Formula & System & Functional & Remark & Energy of the solute at its most stable segregation site minus that on a substitutional site in bulk IrAl [eV] \\
\hline
Co substituting for Ir at the Σ5 (310)[001] symmetric tilt grain boundary in CsCl-type IrAl & one solute atom per 0.85 nm² & DFT (PBEsol) & not checked against measurements & 0.20 \\